{"formula": "hexagonal NaRb5Se3", "sg": "P-62m", "xc": "r²SCAN", "formation energy per atom [eV/atom]": -1.11}
{"formula": "orthorhombic O8Si3Ti", "sg": "C222", "xc": "r²SCAN", "remark": "doubtful: it includes the strain energy of another functional's geometry", "formation energy per atom [eV/atom]": -2.91}
{"formula": "tetragonal BrINa6O2", "sg": "P4/mmm", "xc": "PBE+D3(BJ)", "formation energy per atom [eV/atom]": -1.49}
{"formula": "trigonal Mo3P5TaW", "sg": "P3m1", "xc": "LDA", "formation energy per atom [eV/atom]": -0.76}
{"formula": "trigonal S2SeY2", "sg": "P-3m1", "xc": "r²SCAN+rVV10", "remark": "doubtful: it includes the strain energy of another functional's geometry", "formation energy per atom [eV/atom]": -1.88}
{"formula": "monoclinic CuH2O2P", "sg": "C2/m", "xc": "PBE+D3(BJ)", "formation energy per atom [eV/atom]": -0.72}
{"formula": "In2P3", "sg": "C2/m", "xc": "PBE", "formation energy per atom [eV/atom]": 0.08}
{"formula": "In3GaTe4", "sg": "I422", "xc": "LDA", "formation energy per atom [eV/atom]": -0.20}
{"formula": "tetragonal strontium iron niobate", "sg": "P4/mmm", "xc": "PBE+rVV10L", "remark": "doubtful: it includes the strain energy of another functional's geometry", "formation energy per atom [eV/atom]": -2.55}
{"formula": "trigonal Nd2S2Te", "sg": "P-3m1", "xc": "SevenNet-0 (machine-learned potential)", "formation energy per atom [eV/atom]": -1.90}
{"formula": "TaNbC2", "sg": "P-6m2", "xc": "rSCAN", "remark": "doubtful: it includes the strain energy of another functional's geometry", "formation energy per atom [eV/atom]": -0.29}
{"formula": "trigonal Ga2Ge2O5", "sg": "P-3m1", "xc": "rev-vdW-DF2", "formation energy per atom [eV/atom]": -1.34}
{"formula": "monoclinic Ge3PbSi2", "sg": "Cm", "xc": "PBEsol", "formation energy per atom [eV/atom]": 0.18}
{"formula": "orthorhombic Hf2O6PbSn", "sg": "Amm2", "xc": "LDA", "formation energy per atom [eV/atom]": -2.90}
{"formula": "orthorhombic Ag3Cu3GeSn", "sg": "Pmm2", "xc": "PBE", "formation energy per atom [eV/atom]": 0.08}
{"formula": "tetragonal FeNiSe2", "sg": "P-4m2", "xc": "r²SCAN", "remark": "not the ground state; doubtful: it includes the strain energy of another functional's geometry", "formation energy per atom [eV/atom]": -0.25}
{"formula": "rhombohedral GeRu4Si3", "sg": "R3", "xc": "PBEsol", "formation energy per atom [eV/atom]": -0.60}
{"formula": "cubic GeO4Si", "sg": "F-43m", "xc": "LDA", "formation energy per atom [eV/atom]": -2.35}
{"formula": "tetragonal GeO2Sn", "sg": "P4/nmm", "xc": "r²SCAN+rVV10", "remark": "doubtful: it includes the strain energy of another functional's geometry", "formation energy per atom [eV/atom]": -1.22}
{"formula": "orthorhombic ZnGeN2", "sg": "Pna21", "xc": "revPBE", "formation energy per atom [eV/atom]": -0.04}
{"formula": "cubic B6Co20Ta3", "sg": "Fm-3m", "xc": "PBE", "formation energy per atom [eV/atom]": -0.31}
{"formula": "Sb2Te3", "sg": "R-3m", "xc": "PET-OMat-S (machine-learned potential)", "remark": "doubtful: it includes the strain energy of another functional's geometry", "formation energy per atom [eV/atom]": -0.11, "observed": "formation enthalpy = -56.5 kJ/mol, or -0.117 eV/atom (rhombohedral, 298 K)"}
{"formula": "hexagonal Mo2N3W", "sg": "P-6m2", "xc": "PBE", "remark": "doubtful: it includes the strain energy of another functional's geometry", "formation energy per atom [eV/atom]": -0.25}
{"formula": "rhombohedral As4In5P", "sg": "R3m", "xc": "PBE", "remark": "doubtful: it includes the strain energy of another functional's geometry", "formation energy per atom [eV/atom]": -0.21}